Q: What does RPBE give for a single Co atom adsorbed at the B step edge (triangular microfacet) of Ag(111) (remark: the same calculation in r2SCAN+rVV10 missed its lab check on metal adatoms)?
A: The adsorption energy at the step's foot, from the free atom (negative if bound) is -2.449 eV.